Calculated properties

- two-atom system of uncharged Cu and Ba in free space, lowest potential curve found, separated-atom asymptote set to zero: scalar-relativistic MP2 (remark: not checked against measurements) pair potential V(r) at r = 0.45 Å 3203.3 eV, pair potential V(r) at r = 0.5 Å 2292.0 eV, pair potential V(r) at r = 0.6 Å 1266.5 eV, pair potential V(r) at r = 0.7 Å 744.2 eV, pair potential V(r) at r = 0.8 Å 443.9 eV, pair potential V(r) at r = 0.9 Å 265.0 eV